A (11-20) slab of Cd4ZnS5 in R3m, rhombohedral (thickness t = 4.0 Å) was studied in DFT (LDA), where its electron affinity χ equals 3.90 eV.

Within DFT-HSE06, a (0 0 1) slab of bismuth manganese trioxide (BiMnO3) in Pnma, orthorhombic (thickness t = 5.4 Å) is found to have an electron affinity χ of 3.38 eV.

Within TASK, the (100) surface of Cs2TeCl4Br2 in I4/mmm (11.3 Å film) is found to have an electron affinity χ of 3.25 eV.

Within DFT (LDA), a (0 1 0) slab of In2GaSb3 in Imm2, orthorhombic (thickness t = 6.8 Å) is found to have an electron affinity χ of 4.58 eV.

A (1 1 0) slab of Al2GeTe in I-42d, tetragonal (thickness t = 6.3 Å) was studied in MS-PBEl, where its electron affinity χ equals 4.85 eV.

Experimentally, Y2O3 (Ia-3) has an electron affinity of 1.84 eV. A (0 0 1) slab of B-type yttrium sesquioxide (thickness t = 14.0 Å) was studied in DFT-HSE06, where its electron affinity χ equals 1.28 eV.

A 2D form of MnNi2S6 in C2/m, monoclinic (2-layer) was studied in r²SCAN+rVV10, where its electron affinity χ equals 5.63 eV.

A 2D form of InSb5Se4Te5 in Cm, monoclinic (2-layer) was studied in TASK (remark: doubtful), where its electron affinity χ equals 3.98 eV.

The (010) surface of CsRbHOCl in Cm (10.8 Å film) was studied in HSEsol, where its electron affinity χ equals 1.67 eV.

A (11-20) slab of MgHg3SeTe3 in R3m, rhombohedral (thickness t = 11.3 Å) was studied in DFT-r2SCAN, where its electron affinity χ equals 4.45 eV.

A 2D form of Mo3S2SeTe3 in Cm, monoclinic (1L) was studied in mTASK (remark: doubtful), where its electron affinity χ equals 3.89 eV.

A (10-10) slab of lithium selenoindate (LiInSe2) in R-3m, rhombohedral (thickness t = 6.7 Å) was studied in mBEEF, where its electron affinity χ equals 4.54 eV.

Within DFT-PBEsol, the (110) surface of InGaAs2 in I-42d (8.3 Å film) is found to have an electron affinity χ of 3.94 eV.

Within r²SCAN+SOC, a (11-20) slab of BaAgP in P6_3/mmc, hexagonal (thickness t = 4.4 Å) is found to have an electron affinity χ of 2.18 eV.

Within rVV10, a sheet of WMoS2Se2 in C2/m (3 layers) (remark: doubtful) is found to have an electron affinity χ of 3.90 eV.

Within DFT-PBEsol, a (1 1 0) slab of bismuth orthoniobate (BiNbO4) in Cmc2_1, orthorhombic (thickness t = 11.3 Å) is found to have an electron affinity χ of 3.71 eV.

A (0 1 0) slab of CdNiF4 in Cmmm, orthorhombic (thickness t = 10.4 Å) was studied in DFT-HSE06, where its electron affinity χ equals 4.43 eV.

A (1 0 1) slab of BaMg2Bi2 in I4/mmm, tetragonal (thickness t = 13.2 Å) was studied in mBEEF, where its electron affinity χ equals 3.74 eV.

Within r²SCAN+D3(BJ)-ATM, a (11-20) slab of ScInN2 in P3m1, trigonal (thickness t = 5.3 Å) is found to have an electron affinity χ of 3.42 eV.

Within DFT-HSE06, a (1 1 0) slab of CsH2N in P2_1/m, monoclinic (thickness t = 9.6 Å) is found to have an electron affinity χ of 0.82 eV.

The (100) surface of AgBGeO4 in I-4 (9.7 Å film) was studied in LAK, where its electron affinity χ equals 3.46 eV.

A 2D form of MgSn4ZnO6 was studied in LDA+U (remark: doubtful), where its electron affinity χ equals 2.97 eV.

The (100) surface of RbKSb2S4 in C2 (11.4 Å film) was studied in DFT-HSE06, where its electron affinity χ equals 2.81 eV.

Within DFT-HSE06, a slab model of the (010) surface of Bi5Sb7 (~13 Å slab cut parallel to {11-20} of the hexagonal parent structure, with P occupying the outermost Sb sites) is found to have an electron affinity χ of 4.32 eV.